Simulation summary

When glassy TiO₂-PbO (40 mol% PbO, balance TiO₂) is calculated with r2SCAN with HSE06's shift (remark: a learned potential made the glass), the calculated band gap energy by the Tauc method is 3.62 eV and the n at 633 nm is 2.356. We ran r²SCAN on amorphous Co90P10 (remark: a learned potential made the glass) and found that its mass per unit volume is 8.519 g/cm³, its average atomic coordination is 12.4, its avg. bond length is 2.491 Å and its E_form is 0.00898 eV/atom. We ran r2SCAN+rVV10 on glassy SiOxNy (N/(N+O) = 0.56) (remark: a learned potential made the glass) and found that its mass per unit volume is 2.869 g/cm³, its E is 189 GPa, its average number of nearest neighbors per cation is 4.00, its avg. bond length is 1.701 Å and its E_form is -1.78 eV/atom. When glassy Se₄₅.₄Ge₂₉Te₂₅.₆ is calculated with HSE06 (remark: a learned potential made the glass), the calculated band gap excluding tail states is 1.78 eV.